First-principles data

HSE03 predicts that K2Au4AsP [I-4] (1 + 1 superlattice) has a computed band gap of 1.25 eV.
hybrid DFT (HSE06) gives intermetallic Sr₂Pd₂Ga [Fdd2] a computed band gap of 0.00 eV.